Computed values

BaAl2Te4 [P4/nbm, #125]; HSE06; calculated Eg (direct): 2.330 eV
ordered Si0.5Ge0.5 [P4122, #91], (0 0 1) facet, H-terminated 9.7 Å slab; LDA; calculated Eg (direct): 1.219 eV